Calculated properties

Task: estimate the DFT-PBEsol result for KBaSb (P6₃/mmc).
Answer: formation energy -0.82 eV/atom

Q: What does AM05 give for SrPtAs (P6₃/mmc)?
A: The formation energy is -0.97 eV/atom.

Task: estimate the PET-OMat-S (machine-learned potential) result for Co₄MnFe₃ (Im3̄m).
Answer: formation energy -0.06 eV/atom

Q: What does PET-MAD-S 1.6 (machine-learned potential) give for Ga7AsSb6 (R3m)?
A: The formation energy is -0.25 eV/atom.